Crystal; Case; Method; Remark; Dopant or impurity segregation energy, bulk Ta substitutional site as zero (negative if trapped) [eV]
Cu solute atom at the [1-10]-axis Σ3 symmetric tilt CSL boundary on the (111) plane of bcc Ta; Ta substitutional site, 2.5 Å off the boundary plane, 1 solute/0.76 nm²; r²SCAN; this method missed its lab check; -0.80